compound; case; method; remark; adsorption energy (negative if bound) [eV]
CH3CH2OH adsorbed on Mo(110) precovered with 1.1 PhMe per nm²; A = 1.75 nm²; RPBE//rev-vdW-DF2; the same calculation in rev-vdW-DF2 missed its lab check on clean surfaces; -0.09